{"formula": "NiPd", "sg": "#51", "xc": "r2SCAN meta-GGA", "volume-normalised absorption cross-section of a small spherical particle in water over 400–700 nm [μm²/μm³]": 16, "volume-normalised absorption cross-section of a small spherical particle in water over 700–1350 nm [μm²/μm³]": 3.8}
{"formula": "BaAl2Si2", "sg": "Cmcm", "xc": "r2SCAN meta-GGA", "incompressibility [GPa]": 60}